Calculated properties

HSE06 predicts that monoclinic WO2 has a density of 10.86 g/cm³ and an energy above competing phases of 29 meV/atom. Experimentally, it has a density of 10.82 g/cm³ (MoO2 type, monoclinic, X-ray).
r2SCAN gives LiBa3RuNb4O15 (Pmc21) (remark: the magnetic order is undecided) a largest atomic moment of 0.61 μB, a magnetisation of 0.04 T, a size of the spin polarisation at Fermi level of 99 % and a lead of parallel spins over the best other order of 0.0 meV per magnetic atom.
r2SCAN predicts that Ag4RuO5 (R-3m) has a net magnetic moment of 0.00 μB/atom.
r2SCAN+U gives CuFeHf2O6 (R3) a theoretical band gap of 0.75 eV.
r2SCAN+U gives NiWSiO6 (P312) a formation energy of -2.18 eV/atom.
r2SCAN+U gives Au5VO4 (P-1) a volume of 15.9 Å³/atom.
r2SCAN+rVV10 predicts that SiAs2S5 (C2) has a density of 2.75 g/cm³, an energy above competing phases of 66 meV/atom and a cohesive energy of 3.61 eV/atom.
r2SCAN+rVV10 predicts that P2Te3 (P2/m) (without spin polarization) has a density of 5.27 g/cm³, a cohesive energy of 2.84 eV/atom and a states at Fermi level of 0.266 per eV per atom.
PBEsol+DMFT at 600 K, paramagnetic predicts that Li3La2V4O12 (Cmmm) (double counting: following, bands: pbesol, kelvin: 600) has a paramagnet's gap by DMFT of 0.0 eV, a mass enhancement by DMFT of 1.96, an electronic heat capacity coefficient γ by DMFT, per formula unit of 47.4 mJ/(mol K²), a paramagnet's largest lasting local moment along one axis by DMFT of 0.65 μB and a largest instantaneous local moment along one axis by DMFT of 1.65 μB.
r2SCAN+rVV10 gives AuRuF7 (P-1) a density of 5.72 g/cm³, an energy above competing phases of 65 meV/atom and a cohesive energy of 3.44 eV/atom.
AMSET (on r2SCAN's bands) gives K2Pb2O3 (I213) (light: 450, lifetime: 1, gap: HSE06, bands: semilocal) a mobility of electrons in the cell of 83.5 cm²/(V s) and a mobility of holes in the cell of 175.7 cm²/(V s).
r2SCAN predicts that anatase TiO2 (I41/amd) has a shear modulus of 62 GPa and a Young's modulus of 168 GPa. As measured, TiO2 (phase not stated) has a shear modulus of 115 GPa and a Young's modulus of 283 GPa (298 K, isotropic average from single-crystal elastic constants).
r2SCAN+rVV10 predicts that ScHf(CN2)2N (P3c1) has a net magnetic moment of 0.00 μB/atom.
r2SCAN+rVV10 gives LuNiGa2S5 (Pc) a net magnetic moment of 0.00 μB/atom.
r2SCAN+rVV10 gives AgAuRu2Se5 (Pca21) a density of 9.07 g/cm³, an energy above competing phases of 65 meV/atom, a cohesive energy of 4.10 eV/atom and a states at Fermi level of 0.16 per eV per atom.
r2SCAN+rVV10 predicts that InNbTe3 (P4/nmm) has a formation energy of -0.26 eV/atom.